Task: estimate the r²SCAN result for CsB2F7 (space group C2).
Answer: calculated least direct gap 8.74 eV

Q: What does HSE06 give for B3Cd4O10Y (space group Cm)?
A: The calculated least direct gap is 3.90 eV.

Q: What does HSE06 give for Al3Bi4I13 (space group Cm)?
A: The calculated least direct gap is 1.84 eV.

Task: estimate the HSE06 result for BaBr4Pb (space group P21/m).
Answer: calculated least direct gap 4.19 eV

Q: What does r2SCAN0 give for F6K2LiSc (space group P-3m1)?
A: The calculated least direct gap is 10.34 eV, the density is 2.76 g/cm³ and the energy above competing phases is 89 meV/atom.

Task: estimate the HSE06+D3 result for matlockite-type bismuth(III) oxyiodide.
Answer: calculated least direct gap 2.60 eV, calculated band gap with spin-orbit coupling 1.96 eV, density 8.40 g/cm³ and energy above competing phases -55 meV/atom
When it is measured, the smallest direct gap is 1.94 eV (298 K, optical absorption), the band gap is 1.8 eV (PbFCl type, approximate) and the density is 7.922 g/cm³.

Task: estimate the HSE06 result for Ba2HO3Sc (space group I4mm).
Answer: calculated least direct gap 5.11 eV

Task: estimate the HSE06 result for CuLuMgS3 (space group Cmcm).
Answer: calculated least direct gap 2.37 eV

Task: estimate the r²SCAN result for O6UY2 (space group P-3m1).
Answer: calculated least direct gap 2.13 eV

Task: estimate the r2SCAN+D4 result for BiCl6Lu (space group P21/m).
Answer: calculated least direct gap 3.81 eV

Q: What does HSE06 give for orthorhombic zinc monoantimonide?
A: The calculated least direct gap is 0.95 eV.

Q: What does r²SCAN give for CaI6Yb2 (space group P42/m)?
A: The calculated least direct gap is 1.09 eV.